First-principles data

hydrogen-transfer step CH₃OH* + Me-amd* → CH₃O* + HMe-amd* over Ru(10-15), HMe-amd: N,N'-dimethylacetamidine, Me-amd: N,N'-dimethylacetamidinate / harmonic transition-state theory on RPBE//rev-vdW-DF2 (remark: no saddle, as the path falls straight to the products) / log10 k_fwd (s⁻¹ per site, unit coverages) at 200 °C: 6.9 / log10 k_fwd (s⁻¹ per site, unit coverages) at 300 °C: 7.7 / log10 k_fwd (s⁻¹ per site, unit coverages) at 400 °C: 8.3 / lg(k_rev/s⁻¹) at 300 °C, site-normalised, unit coverages: 8.4
MoI* → Mo* + I* on Mo(111) / harmonic transition-state theory on RPBE//rev-vdW-DF2 / log10(k_1/s⁻¹), forward step, T = 200 °C: 9.1 / log10(k_1/s⁻¹), forward step, T = 300 °C: 9.6 / log10(k_1/s⁻¹), forward step, T = 400 °C: 10.0 / lg(k_rev/s⁻¹) at 300 °C, site-normalised, unit coverages: 8.5
the reaction CH3F* → CH3* + F* on Rh(111) / harmonic transition-state theory on rev-vdW-DF2 (remark: this method missed its lab check on barriers; only an estimate, as no saddle converged) / log10(k_1/s⁻¹), forward step, T = 200 °C: 2.1 / log10(k_1/s⁻¹), forward step, T = 300 °C: 3.7 / log10(k_1/s⁻¹), forward step, T = 400 °C: 4.8 / lg(k_rev/s⁻¹) at 300 °C, site-normalised, unit coverages: 0.4 / base-10 logarithm of the reactive sticking coefficient at 300 °C: -8.8
elementary step SiH₃F* + * → SiH₃* + F* on Ir(211) / harmonic transition-state theory on RPBE//rev-vdW-DF2 (remark: the path may rise further; it probably has a faster way to split; only an estimate, as no saddle converged; a reactant or product has no intact minimum; further bonds break past the saddle; the reactant is unbound in this method, so this means little) / log10(k_1/s⁻¹), forward step, T = 200 °C: 8.5 / log10(k_1/s⁻¹), forward step, T = 300 °C: 9.0 / log10(k_1/s⁻¹), forward step, T = 400 °C: 9.4